Calculations on B on Mg's site next to a vacancy of O in MgO [Fm-3m] (charge +3, atom: Mg with 5 O at 1.96 to 2.18 Å, 2.3 Å from the defect) with HSE06 ΔSCF on r2SCAN geometries (remark: such values missed their lab check, which had only other elements; the frozen core may make Mg's shifts 10 to 20% too large) yield an EB(Mg 2p) − EB(Mg 2p, perfect crystal) of 1.70 eV.